pyrite-type ZnSe2 (Pa-3) by Boltzmann equation in r2SCAN+rVV10 → off-diagonal fraction κOD/κL at room temperature (BTE, r2SCAN) 17.68 %, max/min LTC anisotropy at room temperature (DFT-r2SCAN + BTE) 1.00, lowest directional κL at room temperature (r2SCAN, phonon BTE) 1.67 W/m-K, mean fractional phonon linewidth at room temperature from r²SCAN Boltzmann transport calculations 4.69 %, orientation-averaged phonon thermal conductivity at room temperature from r²SCAN Boltzmann transport calculations 1.67 W/m-K, mean phonon thermal conductivity κph at room temperature and 20 nm grain size calculated using r2SCAN with van der Waals corrections 1.01 W/m-K